Computed values

When triclinic Cs1 F8 H2 Tc1 (P1̄) is calculated with r²SCAN, the m*_DOS (electrons) is 20 m₀, the effective density of states in the conduction band at room temperature is 2.2e+21 cm⁻³, the ΔE to next CB (same spin) is 3.85 eV, the energy offset to the CBM of the other spin channel is 0.88 eV, the hole eff. mass is 47 m₀ and the hole DOS mass mdh is 18 m₀. We ran r²SCAN+rVV10 on monoclinic C₁₀H₁₂MnN₆O₂Se₂ (P2₁/c) and found that its m*_DOS (electrons) is 8.1 m₀, its effective density of states in the conduction band at room temperature is 5.8e+20 cm⁻³, its ΔE to next CB (same spin) is 0.00 eV, its hole DOS mass mdh is 17 m₀, its 300 K effective density of valence-band states NV is 1.8e+21 cm⁻³ and its ΔE to next VB (same spin) is 0.15 eV. When triclinic lithium lead plutonium bromide (Li₂PbPuBr₈) (P1̄) is calculated with r²SCAN+rVV10, the m*_DOS (electrons) is 6.3 m₀, the effective density of states in the conduction band at room temperature is 4e+20 cm⁻³, the ΔE to next CB (same spin) is 0.20 eV, the energy offset to the CBM of the other spin channel is 1.24 eV, the hole eff. mass is 1.9 m₀ and the hole DOS mass mdh is 2.0 m₀. When orthorhombic Se1 Te1 (P2₁2₁2₁) is calculated with r²SCAN+rVV10, the m*_DOS (electrons) is 2.6 m₀, the effective density of states in the conduction band at room temperature is 1.1e+20 cm⁻³, the energy separation between the two lowest conduction bands is 0.00 eV, the hole eff. mass is 1.1 m₀, the hole DOS mass mdh is 2.1 m₀ and the 300 K effective density of valence-band states NV is 7.8e+19 cm⁻³. We ran r²SCAN on rhombohedral sodium scandium molybdenum oxide (Na₉ScMo₆O₂₄) (R3̄) and found that its m*_DOS (electrons) is 16 m₀, its effective density of states in the conduction band at room temperature is 1.6e+21 cm⁻³, its energy separation between the two lowest conduction bands is 0.00 eV, its hole eff. mass is 26 m₀, its hole DOS mass mdh is 16 m₀ and its 300 K effective density of valence-band states NV is 1.6e+21 cm⁻³. We ran r²SCAN+rVV10 on orthorhombic bromine(V) fluoride (BrF₅) (Cmc2₁) and found that its m*_DOS (electrons) is 5.6 m₀, its effective density of states in the conduction band at room temperature is 3.3e+20 cm⁻³, its energy separation between the two lowest conduction bands is 0.20 eV, its hole eff. mass is 2.2 m₀, its hole DOS mass mdh is 5.2 m₀ and its 300 K effective density of valence-band states NV is 3e+20 cm⁻³. When orthorhombic chromic anhydride (CrO₃) (Pnma) is calculated with r²SCAN+rVV10, the m*_DOS (electrons) is 1.6 m₀, the effective density of states in the conduction band at room temperature is 5e+19 cm⁻³, the energy separation between the two lowest conduction bands is 0.07 eV, the hole eff. mass is 3.2 m₀, the hole DOS mass mdh is 10 m₀ and the 300 K effective density of valence-band states NV is 8.2e+20 cm⁻³. When KSrRhCl6 (P-31c) is calculated with r²SCAN+rVV10, the m*_DOS (electrons) is 17 m₀, the effective density of states in the conduction band at room temperature is 1.7e+21 cm⁻³, the energy separation between the two lowest conduction bands is 0.00 eV, the hole eff. mass is 7.5 m₀, the hole DOS mass mdh is 16 m₀ and the 300 K effective density of valence-band states NV is 1.5e+21 cm⁻³. When hexagonal C₁₅H₁₅Hf (P6₃/m) is calculated with r²SCAN+rVV10, the m*_DOS (electrons) is 3.4 m₀, the effective density of states in the conduction band at room temperature is 1.6e+20 cm⁻³, the ΔE to next CB (same spin) is 0.00 eV, the energy offset to the CBM of the other spin channel is 1.16 eV, the hole eff. mass is 27 m₀ and the hole DOS mass mdh is 15 m₀. We ran r²SCAN+rVV10 on triclinic C₁₀H₁₄B₂Cl₄N₂O₄Pd (P1̄) and found that its m*_DOS (electrons) is 1.9 m₀, its effective density of states in the conduction band at room temperature is 6.4e+19 cm⁻³, its energy separation between the two lowest conduction bands is 0.64 eV, its hole eff. mass is 13 m₀, its hole DOS mass mdh is 13 m₀ and its 300 K effective density of valence-band states NV is 1.2e+21 cm⁻³. We ran r²SCAN+U on triclinic Co1 Dy2 O14 S2 Te2 (P1̄) and found that its m*_DOS (electrons) is 12 m₀, its effective density of states in the conduction band at room temperature is 1e+21 cm⁻³, its ΔE to next CB (same spin) is 0.33 eV, its energy offset to the CBM of the other spin channel is 0.37 eV, its hole eff. mass is 12 m₀ and its hole DOS mass mdh is 7.6 m₀. When monoclinic calcium metaphosphate (CaP₂O₆) (Cc) is calculated with r²SCAN, the m*_DOS (electrons) is 0.52 m₀, the effective density of states in the conduction band at room temperature is 9.5e+18 cm⁻³, the energy separation between the two lowest conduction bands is 1.01 eV, the hole DOS mass mdh is 13 m₀, the 300 K effective density of valence-band states NV is 1.2e+21 cm⁻³ and the E(VB) − E(VB−1) is 0.00 eV. When RbAgBiF5 (C2/c) is calculated with r²SCAN, the m*_DOS (electrons) is 1.5 m₀, the effective density of states in the conduction band at room temperature is 4.8e+19 cm⁻³, the energy separation between the two lowest conduction bands is 0.45 eV, the hole eff. mass is 2.7 m₀, the hole DOS mass mdh is 2.5 m₀ and the 300 K effective density of valence-band states NV is 1e+20 cm⁻³. When monoclinic As1 Ca1 F5 (P2₁/c) is calculated with r²SCAN, the m*_DOS (electrons) is 5.0 m₀, the effective density of states in the conduction band at room temperature is 2.8e+20 cm⁻³, the energy separation between the two lowest conduction bands is 0.00 eV, the hole eff. mass is 6.6 m₀, the hole DOS mass mdh is 5.6 m₀ and the 300 K effective density of valence-band states NV is 3.3e+20 cm⁻³. When K2TlNpCl6 (P21/c) is calculated with r²SCAN+rVV10, the m*_DOS (electrons) is 14 m₀, the effective density of states in the conduction band at room temperature is 1.3e+21 cm⁻³, the ΔE to next CB (same spin) is 0.00 eV, the energy offset to the CBM of the other spin channel is 0.72 eV, the hole eff. mass is 25 m₀ and the hole DOS mass mdh is 9.5 m₀. When trigonal sodium lead erbium chloride (NaPbErCl₆) (P3̄1c) is calculated with r²SCAN+rVV10, the m*_DOS (electrons) is 2.5 m₀, the effective density of states in the conduction band at room temperature is 1e+20 cm⁻³, the energy separation between the two lowest conduction bands is 0.12 eV, the hole eff. mass is 0.82 m₀, the hole DOS mass mdh is 0.77 m₀ and the 300 K effective density of valence-band states NV is 1.7e+19 cm⁻³. When Tl2CuInF6 (Fm-3m) is calculated with r²SCAN, the m*_DOS (electrons) is 1.7 m₀, the effective density of states in the conduction band at room temperature is 5.7e+19 cm⁻³, the energy separation between the two lowest conduction bands is 0.97 eV, the hole eff. mass is 6.0 m₀, the hole DOS mass mdh is 20 m₀ and the 300 K effective density of valence-band states NV is 2.2e+21 cm⁻³. When trigonal barium magnesium bismuth antimonide (BaMg₂BiSb) (P3m1) is calculated with r²SCAN+rVV10, the m*_DOS (electrons) is 1.3 m₀, the effective density of states in the conduction band at room temperature is 3.7e+19 cm⁻³, the energy separation between the two lowest conduction bands is 1.33 eV, the hole eff. mass is 0.43 m₀, the hole DOS mass mdh is 0.85 m₀ and the 300 K effective density of valence-band states NV is 2e+19 cm⁻³. We ran r²SCAN+rVV10 on cubic rubidium technetium iodide (Rb₂TcI₆) (Fm3̄m) and found that its m*_DOS (electrons) is 2.0 m₀, its effective density of states in the conduction band at room temperature is 6.8e+19 cm⁻³, its ΔE to next CB (same spin) is 0.16 eV, its hole eff. mass is 1.0 m₀, its hole DOS mass mdh is 3.0 m₀ and its 300 K effective density of valence-band states NV is 1.3e+20 cm⁻³. We ran r²SCAN on Cs2K4Cu2O5 (C2/m) and found that its m*_DOS (electrons) is 16 m₀, its effective density of states in the conduction band at room temperature is 1.6e+21 cm⁻³, its ΔE to next CB (same spin) is 1.27 eV, its hole eff. mass is 14 m₀, its hole DOS mass mdh is 16 m₀ and its 300 K effective density of valence-band states NV is 1.7e+21 cm⁻³. We ran r²SCAN on monoclinic O8 Sr1 Te3 (C2/c) and found that its m*_DOS (electrons) is 0.68 m₀, its effective density of states in the conduction band at room temperature is 1.4e+19 cm⁻³, its energy separation between the two lowest conduction bands is 0.10 eV, its hole eff. mass is 1.6 m₀, its hole DOS mass mdh is 4.4 m₀ and its 300 K effective density of valence-band states NV is 2.3e+20 cm⁻³. We ran r²SCAN+rVV10 on C15H12BrClN2O3 (Cc) and found that its m*_DOS (electrons) is 3.7 m₀, its effective density of states in the conduction band at room temperature is 1.8e+20 cm⁻³, its energy separation between the two lowest conduction bands is 0.00 eV, its hole eff. mass is 25 m₀, its hole DOS mass mdh is 17 m₀ and its 300 K effective density of valence-band states NV is 1.8e+21 cm⁻³. When trigonal cesium actinium neptunium oxide (Cs₃AcNp₂O₉) (P3̄m1) is calculated with r²SCAN, the m*_DOS (electrons) is 9.7 m₀, the effective density of states in the conduction band at room temperature is 7.6e+20 cm⁻³, the ΔE to next CB (same spin) is 0.00 eV, the hole DOS mass mdh is 33 m₀, the 300 K effective density of valence-band states NV is 4.8e+21 cm⁻³ and the ΔE to next VB (same spin) is 0.26 eV. When Rb3Y3TiSe8 (R-3m) is calculated with r²SCAN+rVV10, the m*_DOS (electrons) is 2.2 m₀, the effective density of states in the conduction band at room temperature is 8.3e+19 cm⁻³, the energy separation between the two lowest conduction bands is 0.05 eV, the hole eff. mass is 0.68 m₀, the hole DOS mass mdh is 1.6 m₀ and the 300 K effective density of valence-band states NV is 5.2e+19 cm⁻³.